First-principles data

DFT-r2SCAN run on La2RuAg [Amm2] finished: theoretical band gap = 0.00 eV
DFT-r2SCAN run on CuS₂Y [P2₁/c, #14] finished: hole mass (at 5° from [101]) = 0.45 m_e, hole mass (at 8° from [10−1]) = 1.4 m_e, hole mass (along b) = 1.6 m_e
r²SCAN+rVV10 run on GaLaS₄Sr [P2₁/m, #11] (remark: elastically unstable) finished: elastic constant (C11) = 96.2 GPa, elastic constant (C12) = 25.9 GPa, elastic constant (C13) = 33.5 GPa, elastic constant (C22) = 75.0 GPa, elastic constant (C23) = 20.1 GPa, elastic constant (C33) = 100 GPa
DFT-r2SCAN run on HfRh5P [P4/mmm] finished: states at the Fermi level = 0.52 per eV per atom
r²SCAN+rVV10 run on Bi₃SeTe₂ [P3̄m1, #164] finished: absorption of a small sphere in water (400 to 700 nm) = 6.9 μm²/μm³, absorption of a small sphere in water (700 to 1350 nm) = 2.1 μm²/μm³
DFT-r2SCAN run on Ni₅Te [C2/m, #12] finished: electrons per atom (filled shells, Ni 3d) = 8.9, band centre from the Fermi level (filled shells, Ni 3d) = -1.87 eV, electrons per atom (filled shells, Te 5s) = 1.7, band centre from the Fermi level (filled shells, Te 5s) = -13.73 eV, electrons per atom (filled shells, Te 5p) = 4.1, band centre from the Fermi level (filled shells, Te 5p) = -6.42 eV
DFT-r2SCAN run on GdK₃O₈V₂ [P2₁/m, #11] finished: field gradient Vzz (Gd) = -17.9 ×10²¹ V/m², field gradient's asymmetry (Gd) = 0.15, quadrupole coupling size (Gd) = 551 MHz, highest NQR line (Gd) = 277 MHz
r²SCAN+U run on CeCm3(PO4)4 [Cm] finished: other spins edge below the valence band top = 2.32 eV, other spins edge above the conduction band bottom = 0.51 eV
DFT-r2SCAN run on Ga₂S₃SeZn [P1, #1] finished: bulk over shear modulus = 1.62, longitudinal sound speed = 4.67 km/s, transverse sound speed = 2.72 km/s, mean sound speed = 3.02 km/s, Debye temperature = 322 K, minimum lattice thermal conductivity = 0.72 W/(m K)
DFT-r2SCAN run on BaMg₂Sn₂ [P4/nmm, #129] finished: permittivity at 633 nm (ε1) = 12, permittivity at 633 nm (ε2) = 22
DFT-r2SCAN run on Ca2PtZn2 [C2/c] finished: reflectance (450 nm) = 47 %, reflectance (550 nm) = 62 %, reflectance (633 nm) = 67 %, reflectance (650 nm) = 67 %
DFT-r2SCAN run on Eu₂GeO₈Os [C2, #5] finished: site moments (Os) = 0.55 μB